Simulation summary

| crystal | system | functional | remark | result |
|---|---|---|---|---|
| low-density a-InGaZnO4 (ρ = 5.53 g/cm³) | O atom (bonded to 2 In and 1 Zn; 3.77 Å from the defect) at an O vacancy (charge +2; the missing O was bonded to 3 In and 1 Ga; nearest metals Ga at 2.1 Å, In at 2.4 Å, In at 2.4 Å, In at 2.6 Å and In at 3.1 Å) | LAK on r2SCAN geometries | such values missed their lab check; a learned potential made the glass | ¹⁷O NMR quadrupolar coupling parameter C_Q 4.14 MHz |
| CHCHCHCHCHCC* + O* -> CCHCHCHCHCC* + OH* on Mo (110) | - | harmonic transition-state theory on RPBE//rev-vdW-DF2 | - | base-10 logarithm of the per-site forward rate constant in s⁻¹ at 200 °C and unit coverages -3.6; base-10 logarithm of the per-site forward rate constant in s⁻¹ at 300 °C and unit coverages -0.7; base-10 logarithm of the per-site forward rate constant in s⁻¹ at 400 °C and unit coverages 1.3; log10(k_rev/s⁻¹) at 300 °C, per site at unit coverages 6.4 |
| Si dangling bond (backed by two Ge and one Si) with added OH near the interface of HfO2/SiO2 on Si0.75Ge0.25(001) strained to Si | in Si0.75Ge0.25, 0.6 Å from interface 4 (lower (001) face of Si0.75Ge0.25, against SiO2) | r2SCAN | one site in one model; the site was built around H, so may be tight; a lower structure may be missing; not checked against measurements | passivation reaction energy (negative if exothermic) exchanging atoms with O2 molecules and H2 molecules (Fermi level at mid-gap of Si0.75Ge0.25) -3.87 eV; passivation reaction energy (negative if exothermic) from H2O, releasing 1/2 H2 (Fermi level at mid-gap of Si0.75Ge0.25) -1.39 eV |
| amorphous In-Ga oxide (In:Ga = 2:1) | O atom (bonded to 2 In and 1 Ga; to 3 In and 1 Ga without the defect; 2.19 Å from the defect) at interstitial H (charge -1; as a hydroxyl; nearest metals Ga at 2.4 Å, In at 2.6 Å, In at 2.6 Å, Ga at 2.8 Å and In at 2.9 Å) | r2SCAN | such values missed their lab check; a learned potential made the glass; metals trap two of the electrons, and in HSE06 such forms are almost never as stable as charge +1 | ¹⁷O NMR quadrupolar coupling parameter C_Q 4.32 MHz; η (EFG) 0.38 |
| a-Si3N4 with 4.3 NH2/nm² and 4.3 NH/nm² | SiH3(NSi2H6) adsorbed, 1.16 nm² periodic slab model | transition-state theory on ωB97M-V//r2SCAN+rVV10 | not checked against measurements; one patch of a glass that a learned potential made; the slab has a lower form | Arrhenius activation energy of molecular desorption at 250 °C 0.67 eV; log10[k_des,mol (s⁻¹)] at 150 °C 9.4; log10[k_des,mol (s⁻¹)] at 250 °C 11.0; log10[k_des,mol (s⁻¹)] at 350 °C 12.0; log10[k_des,mol (s⁻¹)] at 450 °C 12.7 |
| α-cristobalite SiO2(101) with a single-silanol density of 4.9 nm⁻² | band of the symmetric C-H stretch of CH3 bonded to N (3 modes per cell) at the reacting site after the step O-H* + Hf(NEtMe)4 → O-Hf(NEtMe)3* + HNEtMe, slab model with a cell area of 1.6 nm² | rev-vdW-DF2 | such values missed their lab check in r2SCAN+rVV10; the product may have lower forms | intensity-weighted average harmonic wavenumber 2851 cm^-1 |
| Σ3 (111)[1-10] symmetric tilt grain boundary in CsCl-type IrAl with interstitial F | site of lowest segregation energy, one solute atom per 0.62 nm² | r2SCAN | - | shortest F–Al interatomic distance involving the solute 1.78 angstrom; shortest F–Ir interatomic distance involving the solute 2.31 angstrom; Bader charge on the F solute atom -0.90 e; Voronoi cell volume of the F solute 13.1 Å^3 |
| free pair of neutral fluorine and barium atoms | lowest-lying state found, taken as positive with the positive pole at Ba | scalar-relativistic r2SCAN | - | dipole moment μ at an interatomic distance of 0.5 Å 0.23 D; dipole moment μ at an interatomic distance of 0.6 Å 3.96 D; dipole moment μ at an interatomic distance of 0.7 Å 4.58 D; dipole moment μ at an interatomic distance of 0.8 Å 2.23 D; dipole moment μ at an interatomic distance of 0.9 Å 0.30 D; dipole moment μ at an interatomic distance of 1 Å -0.87 D |
| amorphous MoO3 slab with a surface OH density of 4.1 per nm², modeling the native oxide on molybdenum | reaction O-H* + MoCl5 → O-MoCl4* + HCl at a full inhibitor layer of aniline (bound by aniline + OH* → C6H6N* + H2O; 2.7 per nm²), less one molecule per cell,, at a gas pressure of 10 Pa, in a 1.46 nm² simulation cell | transition-state theory on rev-vdW-DF2//r2SCAN+rVV10 | not checked against measurements; from a constrained structure, not a true saddle; one patch of a glass that a learned potential made; the constraint may raise the top; with estimated vibrations | activation energy of the reaction from the adsorbed state, from the local Arrhenius slope at 400 °C 1.10 eV; base-10 logarithm of the unimolecular rate constant from the adsorbed state in s⁻¹ at 400 °C 4.9; lg(k_rev/s⁻¹), T = 400 °C 10.7; log10 of the reaction probability at 400 °C -1.1 |
| vacuum-separated HfO2 (010) slab containing 6 cation planes and constructed from the antipolar orthorhombic structure (space group Pbca) | top and bottom surfaces each with 5 H2O added per 50 Å², Miller indices of the 10.0 × 5.2 × 5.0 Å cell | PBEsol on r2SCAN+rVV10 geometries | not checked against measurements | ΔE vs. bulk m-phase (P21/c) and free H2O at 0 K -41.7 meV per cation; bulk energy difference ΔE, parent phase minus monoclinic (P21/c) phase 42.3 meV per cation |
| free pair of neutral sodium and rubidium atoms | lowest-energy electronic solution found, vs. two non-interacting atoms | scalar-relativistic MP2 | not checked against measurements | energy relative to the separated atoms at R = 0.2 Å 7813.4 eV; energy relative to the separated atoms at R = 0.25 Å 4910.2 eV; energy relative to the separated atoms at R = 0.3 Å 3216.4 eV; energy relative to the separated atoms at R = 0.35 Å 2190.9 eV; energy relative to the separated atoms at R = 0.4 Å 1551.6 eV; energy relative to the separated atoms at R = 0.45 Å 1139.0 eV |
| YF3(010) | reaction Y* + 3 F* + 3 Si(CH3)3(OCH3)(g) → Y vacancy + Y(OCH3)3(g) + 3 SiF(CH3)3(g) at a top Y atom (originally bonded to 8 F), 1.66 nm² cell | HSE06-D3(BJ)//r2SCAN+rVV10 | r2SCAN+rVV10 missed its lab check on which materials etch | overall reaction energy per removed atom 6.10 eV |